When the band of the bend of OH bonded to Si (the highest in wavenumber of 3 such; one mode per cell) at the reacting site before the step O-H* + SiMe3(OMe) → O-SiMe2(OMe)* + CH4 on a-SiO2 surface at a coverage of 4.1 OH/nm² (cell area 1.5 nm²) is calculated with PBEsol (remark: not checked against measurements; one small patch, and a learned potential made the glass), the infrared intensity (per cell, field normal to the surface) is 21 km/mol.